Computed values

Task: estimate the RPBE//r²SCAN+rVV10 result for the reaction O-H* + Ir(acac)3 → O-Ir(acac)2* + Hacac (first ligand exchange) on hydroxylated m-HfO₂(-111) with 2.3 terminal and 2.3 bridging OH groups per nm² (1.31 nm² cell) (remark: not checked against measurements).
Answer: E_des of the gaseous product 0.03 eV

Q: What does r²SCAN+rVV10 give for the etch step (*NH)(*O)2SiF + HF(g) + HF(g) → (*NH)(*O)SiF2 + *OH + HF(g) (HF breaking the Si-O back bond, with a second HF as the proton's relay; NH in place of one of the site's O neighbours) on α-cristobalite SiO₂(101) at a single-silanol coverage of 4.9 groups/nm² (1.63 nm² cell) (remark: not checked against measurements; a better way to the gas may need less)?
A: The desorption energy of the gas-phase product is 0.52 eV.